DFT results

K2PdO2 (space group Immm); DFT (PBEsol); magnetic moment: 0.00 μB per atom
KCoO2 (space group R-3m); r2SCAN+U; magnetic moment: 0.00 μB per atom
Os2IrSi4 (space group I41/a); r2SCAN meta-GGA; magnetic moment: 0.00 μB per atom
chalcopyrite copper indium telluride; r2SCAN meta-GGA; magnetic moment: 0.00 μB per atom
Mg2NbO2F3 (space group Imm2); r2SCAN meta-GGA; magnetic moment: 0.00 μB per atom
Sr3SnO4 (space group I-43m); r2SCAN meta-GGA; magnetic moment: 0.00 μB per atom
MnTaNbO6 (space group P21212); r2SCAN+U; magnetic moment: 0.00 μB per atom
Ba4Bi2Cd2O10(O2) (space group Amm2); r2SCAN+rVV10; magnetic moment: 0.00 μB per atom
Mg2ZnF6 (space group P42/mnm); r2SCAN meta-GGA; magnetic moment: 0.00 μB per atom
PbSb2S4 (space group Pnma); r2SCAN meta-GGA; magnetic moment: 0.00 μB per atom
Mg3Ti3O2N4 (space group P-3m1); r2SCAN meta-GGA; magnetic moment: 0.00 μB per atom
beryllium perrhenate (space group C2/m); vdW-DF3-opt2; magnetic moment: 0.00 μB per atom
Ba2Ag (space group R-3m); r2SCAN+rVV10 (remark: the magnetic order is undecided); magnetic moment: 0.08 μB per atom
Tl2Te2O7 (space group Imma); r2SCAN meta-GGA; magnetic moment: 0.00 μB per atom
palladium(II) oxychloride (space group I41/amd); r2SCAN meta-GGA; magnetic moment: 0.00 μB per atom
PdRe2O8 (space group C2/c); vdW-DF3-opt2; magnetic moment: 0.00 μB per atom